Computed values

Crystal; Symmetry; Case; Functional; Remark; Density of states within about 0.4 eV of the Fermi level [states/eV per atom]; Spin polarisation near the Fermi level [%]
Co₆Pd; P3̄m1; -1.5% biaxial strain in the (0001) plane; PBEsol; doubtful; 0.950; -49.83